| Crystal | Symmetry | Method | GH [GPa] | Hill-averaged Young's modulus [GPa] | C11 [GPa] | C12 [GPa] | C13 [GPa] | C33 [GPa] |
|---|---|---|---|---|---|---|---|---|
| tetragonal Ir2CoNi | No. 119 | MACE-MPA-0 (machine-learned potential) | 141.2 | 364.0 | 409.6 | 223.0 | 213.9 | 472.1 |